DFT results

compound & symmetry & system & functional & remark & result \\
\hline
Sn2GeSi5 & Cm & P substituting for Si (site 8 of 10), 1 in 30 & r2SCAN & doubtful & substitutional energy 0.4 eV \\
monoclinic tantalum tungsten sulfide (TaWS$_{4}$) & #8 & two-dimensional (2D) nanosheet, 1L nanosheet & PBE+D3(BJ) & - & average distance from each atom to its closest neighbor 2.427 Å; vertical distance between the top and bottom atoms 3.145 Å; a 3.245 Å; length of lattice vector b 5.631 Å \\
rhombohedral Cd$_{5}$S$_{3}$Se$_{2}$ & #160 & (11$\bar{2}$0) face, thickness t = 6.4 Å & PET-OMat-S (machine-learned potential) & - & γ$_{surf}$ 0.3 J m-2 \\
beta-Ge$_{3}$N$_{4}$ & - & (0001) face, thickness t = 7.7 Å & HSE06@PBE & - & theoretical direct gap E$_{g}$,dir 2.061 eV \\
monoclinic TeSeO$_{6}$ & #5 & two-dimensional (2D) nanosheet, 1L nanosheet & r2SCAN+D3(BJ) & - & average distance from each atom to its closest neighbor 1.834 Å; vertical distance between the top and bottom atoms 2.103 Å; a 4.958 Å \\
CoMn & R-3m & - & PET-OMat-S (machine-learned potential) & - & volume 10 Å^3/atom \\
S phase (MgCuAl$_{2}$) & - & Si substituting for Al, 1 in every 16 substituted & PET-OMAD-S (machine-learned potential) & - & substitutional energy 0.1 eV \\
double perovskite Ba$_{2}$YTaO$_{6}$ & #225 & (110) face, thickness t = 8.9 Å & PBE0@PBE & - & E$_{vac}$ − E$_{VBM}$ 6.9 eV \\
rocksalt TaC & #225 & - & LDA & doubtful & density of states N(E) averaged over approximately E$_{F}$ ± 0.4 eV 0.304 states/eV per atom \\
hexagonal intermetallic AlCu & #187 & neutral B at an interstitial site, Cu-rich limit, 36-atom supercell & PET-MAD-S 1.6 (machine-learned potential) & - & E$_{form}$ 1.7 eV \\
rhombohedral InSbTe$_{3}$ & #160 & two-dimensional (2D) nanosheet, 1L nanosheet & LDA & doubtful & E$_{vac}$ − E$_{VBM}$ 5.4 eV \\
monoclinic Bi$_{3}$SbSe$_{3}$Te$_{3}$ & #8 & (010) face, thickness t = 8.5 Å & SCAN & doubtful: it includes the strain energy of another functional's geometry & γ$_{surf}$ 0.4 J m-2 \\
Ge5SiN8 & I-4 & C substituting for N (next to 3 Ge), 1 in 16 & HSE06@PBE & doubtful & theoretical maximum gap around the Fermi energy 2.277 eV \\
monoclinic Ir$_{2}$SbAsS$_{2}$ & #4 & Sn substituting for Sb, 1 in every 4 substituted & PET-OMat-S (machine-learned potential) & - & substitutional energy 0.5 eV \\
monoclinic indium aluminum sulfide (InAlS$_{3}$) & #9 & - & r2SCAN & - & crystal density 3.218 g/cm³; average distance from each atom to its closest neighbor 2.268 Å; a 11.74 Å; length of lattice vector b 6.775 Å; c-axis length 7.246 Å; conventional-cell β 121.5 deg \\
Sc3Al2GaN6 & R3 & neutral Sc vacancy, 24-atom cell & r2SCAN+D3(BJ) & - & net spin magnetisation per cell 3 Bohr magnetons; maximum site-projected spin moment 0.601 Bohr magnetons \\